Crystal	Space group	Case	Method	Remark	Result
tetragonal BaTiO3	P4mm	substitutional gold impurity at the barium site, Δμi = 0 for all elements, relative to the elemental phases	r2SCAN with HSE06 band edges	the perfect host is probably unstable at 0 K; not checked against measurements	defect formation energy at mid-gap 8.26 eV; equilibrium charge state for a mid-gap Fermi level 1 e
ordered Mg0.5Zn0.5O	Pmc21	substitutional sodium impurity at the magnesium site, ordered structure, atoms exchanged with the bulk elements	rev-vdW-DF2 with HSE06 band edges	not checked against measurements	defect formation energy at mid-gap 4.01 eV; equilibrium charge state for a mid-gap Fermi level -1 e
ZrSiO4	I41/amd	interstitial Ag, with the pure elements as reservoirs	r2SCAN with HSE06 band edges	a lower state may be missing; not checked against measurements	defect formation energy at mid-gap 4.90 eV; equilibrium charge state for a mid-gap Fermi level 1 e
cubic BP	-	substitutional lithium impurity at the boron site, Δμi = 0 for all elements, relative to the elemental phases	HSE06 hybrid DFT	not checked against measurements	defect formation energy at mid-gap 3.94 eV; equilibrium charge state for a mid-gap Fermi level -1 e; formation energy (charge +1, Fermi level at VBM) 4.04 eV; formation energy (charge 0, Fermi level at VBM) 4.37 eV; formation energy (charge -1, Fermi level at VBM) 4.92 eV; formation energy (charge -2, Fermi level at VBM) 6.08 eV